DFT results

Compound; System; Theory; Remark; Result
clean InP(111)A-2×2; "reaction Zn(C2H5)2(g) → ZnC2H5* + C2H5* (dissociative adsorption; ZnC2H5 goes to the P atom and C2H5 to the In atom) at two bonded surface atoms (bare In and bare P), 1.80 nm² cell"; r2SCAN+rVV10; -; "ZPE contribution to the surface reaction barrier Ea, referenced to the adsorbed reactant -0.01 eV; ZPE correction to the transition state energy, referenced to the separated reactants -0.02 eV; ΔZPE_ads before reaction -0.01 eV; ZPE correction to the reaction energy, separated reactants → product 0.02 eV"
gaseous TaH; name: tantalum monohydride; ωB97M-V//ωB97X-D3(BJ); not checked against measurements; vertical detachment energy (VDE) of the anion 0.77 eV
bare TiN(100) versus amorphous Al₂O₃ with 7.2 OH per nm²; "initial uptake of bis(tert-butylimido)bis(dimethylamido)molybdenum after the inhibitor bis(dimethylamino)dimethylsilane (100 Pa; a full layer wherever it stays), precursor supplied at 10 Pa"; transition-state theory on r2SCAN+rVV10 (no better than guessing on published processes); "this method missed its lab check on sticking probabilities; first steps on ideal surfaces, not a film's selectivity; one patch of a glass that a learned potential made; the limits are for a further step that takes 1 s or no time; the slab has a lower form; this approach missed its lab check on selectivity; uptake on TiN(100) may be too low"; "lower-bound log₁₀ uptake-rate ratio, TiN(100)/Al₂O₃, at 150 °C -3.8; upper limit of the common logarithm of the ratio of the uptake rate on the (100) surface of TiN to that on Al₂O₃ at 150 °C -1.3"
interstitial fluorine in amorphous indium gallium zinc oxide (In:Ga:Zn = 1:1:2); averaged across sites, EF at the CBM, relative to half the F₂ energy; DD-PBE0; "a learned potential made the glass; not checked against measurements"; formation energy in charge state -1 -3.62 eV